r2SCAN+rVV10 run on BaRhBi (space group C2/m) finished: average QTAIM atomic volume of Ba = 28.5 Å³, average QTAIM atomic volume of Rh = 24.2 Å³, average QTAIM atomic volume of Bi = 35.9 Å³
r2SCAN+rVV10 run on C₇H₁₄CdN₂O₁₁P₂ (space group P-1, No. 2) finished: average QTAIM atomic volume of N = 12.7 Å³, average QTAIM atomic volume of H = 2.9 Å³, average QTAIM atomic volume of Cd = 14.2 Å³, average QTAIM atomic volume of C = 9.0 Å³, average QTAIM atomic volume of P = 3.5 Å³, average QTAIM atomic volume of O = 16.5 Å³
r²SCAN run on PtMg (space group Pm-3m, No. 221) finished: average QTAIM atomic volume of Mg = 5.0 Å³, average QTAIM atomic volume of Pt = 25.8 Å³
r²SCAN run on Bi4Ti3O12 (space group I4/mmm) finished: average QTAIM atomic volume of Bi = 17.6 Å³, average QTAIM atomic volume of Ti = 6.7 Å³, average QTAIM atomic volume of O = 12.3 Å³
r2SCAN+rVV10 run on RhNi₃Te₈ (space group C2/m, No. 12) finished: average QTAIM atomic volume of Ni = 12.7 Å³, average QTAIM atomic volume of Rh = 17.6 Å³, average QTAIM atomic volume of Te = 27.7 Å³
r²SCAN run on Yb₂Ba₃O₅Cl₂ (space group I4/mmm, No. 139) finished: average QTAIM atomic volume of Ba = 24.7 Å³, average QTAIM atomic volume of Yb = 12.3 Å³, average QTAIM atomic volume of O = 15.3 Å³, average QTAIM atomic volume of Cl = 30.5 Å³
r²SCAN run on RhZrSi (space group P2₁/m, No. 11) finished: average QTAIM atomic volume of Zr = 13.5 Å³, average QTAIM atomic volume of Rh = 18.7 Å³, average QTAIM atomic volume of Si = 15.7 Å³
r²SCAN run on In₃Hg₂NiY₃ (space group P-62m, No. 189) finished: average QTAIM atomic volume of Y = 16.7 Å³, average QTAIM atomic volume of Ni = 18.5 Å³, average QTAIM atomic volume of Hg = 31.5 Å³, average QTAIM atomic volume of In = 24.7 Å³
r²SCAN run on Pu₅UP₆ (space group C2/m, No. 12) finished: average QTAIM atomic volume of U = 21.0 Å³, average QTAIM atomic volume of Pu = 20.9 Å³, average QTAIM atomic volume of P = 26.3 Å³
r²SCAN run on La2Mg3Ag9 (space group C222) finished: average QTAIM atomic volume of La = 22.7 Å³, average QTAIM atomic volume of Mg = 6.9 Å³, average QTAIM atomic volume of Ag = 24.7 Å³
r²SCAN run on Y₁₅Si₉C (space group P6₃mc, No. 186) finished: average QTAIM atomic volume of Y = 17.6 Å³, average QTAIM atomic volume of Si = 34.4 Å³, average QTAIM atomic volume of C = 21.1 Å³
r2SCAN+rVV10 run on C₂₂H₁₆N₂O (space group P1, No. 1) finished: average QTAIM atomic volume of C = 10.5 Å³, average QTAIM atomic volume of H = 6.6 Å³, average QTAIM atomic volume of O = 19.5 Å³, average QTAIM atomic volume of N = 10.0 Å³
r²SCAN run on VLiN₂ (space group Pna2₁, No. 33) finished: average QTAIM atomic volume of Li = 3.2 Å³, average QTAIM atomic volume of V = 7.9 Å³, average QTAIM atomic volume of N = 16.8 Å³
r²SCAN run on Mn₅Y₂B₄ (space group Fmmm, No. 69) finished: average QTAIM atomic volume of Y = 14.6 Å³, average QTAIM atomic volume of Mn = 12.3 Å³, average QTAIM atomic volume of B = 12.1 Å³
r²SCAN run on Os₄EuB₄ (space group P4₂/n, No. 86) finished: average QTAIM atomic volume of Eu = 17.2 Å³, average QTAIM atomic volume of Os = 16.4 Å³, average QTAIM atomic volume of B = 8.0 Å³
r²SCAN run on Sr3Al2Si3 (space group Cmcm) finished: average QTAIM atomic volume of Sr = 20.8 Å³, average QTAIM atomic volume of Al = 17.4 Å³, average QTAIM atomic volume of Si = 36.3 Å³